Computed values

crystal; space group; system; theory; remark; result
V5NiSi2; P-4m2; -; r2SCAN; -; density of states within about 0.2 eV of the Fermi energy 1.032 states/eV per atom
In2CN2O2; P63/mmc; -; LDA; doubtful: it includes the strain energy of another functional's geometry; formation energy per atom -0.88 eV per atom
La3Cr2N6; I4/mmm; ferromagnetic; AM05; -; calculated Eg 0.00 eV
Mg3Pb3Se2Te4; P3m1; -; TASK; doubtful; me* 0.69 m₀